Simulation summary

Calculations on the gas-phase reaction Co(acac)(cod) → Co(acac) + cod (acac: acetylacetonato, cod: 1,5-cyclooctadiene) with PBE0-D3(BJ) (remark: a ground state's spin is unsure) yield a shortest Co-C distance to the leaving group in the reactant geometry of 2.037 Å, a longest Co-C bond length to the leaving ligand in the reactant of 2.216 Å, an overall Wiberg-Mayer bond order between the leaving ligand and the rest of the complex of 1.28, a net Bader charge on the leaving group in the reactant of -0.19 e and a De (frozen fragment geometries) of 276 kJ/mol.